PBEsol run on Zr3NbC4 (Cmmm), neutral vacant C site (next to 1 Nb and 5 Zr), 32-site supercell finished: density of states within about 0.4 eV of the Fermi energy = 0.249 states/eV per atom
r2SCAN run on Ge2Si10H3, sheet, with Br for the outermost H finished: E_vac − E_CBM = 4.66 eV